Computed values

* heavily doped SiGe (F-43m) with 0.926% substitution of Si by C ([C] = 2.2×10²⁰ cm⁻³), chemically ordered alloy, periodic neutral impurities, r2SCAN lattice of the undoped host, spin-orbit coupling neglected: TASK on r²SCAN geometries (remark: the same calculation in HSE06 missed its lab check) theoretical shift in bandgap energy from the undoped to the doped crystal (host-like band edges) 0.002 eV
* P-substituted SiGe (F-43m, Ge-site dopant fraction 6.25%, dopant concentration 1.5×10²¹ cm⁻³), chemically ordered alloy, periodic neutral impurities, r2SCAN lattice of the undoped host, spin-orbit coupling neglected: LAK on r²SCAN geometries (remark: the same calculation in HSE06 missed its lab check) theoretical shift in bandgap energy from the undoped to the doped crystal (host-like band edges) 0.004 eV
* germanium (space group Fd-3m) with a substitutional phosphorus concentration of 1.4×10²¹ atoms/cm³ (3.12 at.%), periodically doped with neutral impurities, r2SCAN cell parameters from before doping, excluding SOC, CB edge read at the L point: HSE06 on r²SCAN geometries (remark: this method missed its lab check; the band edge that is followed isn't the host's outermost in this method) theoretical shift in bandgap energy from the undoped to the doped crystal (host-like band edges) -0.048 eV
* Si3Ge (P-4m2) with C on 3.12% of the Ge sites (3.8×10²⁰ cm⁻³), ordered alloy, periodic array of neutral dopants, at the undoped r2SCAN lattice, no spin-orbit coupling: LAK on r²SCAN geometries (remark: the same calculation in HSE06 missed its lab check) theoretical shift in bandgap energy from the undoped to the doped crystal (host-like band edges) -0.021 eV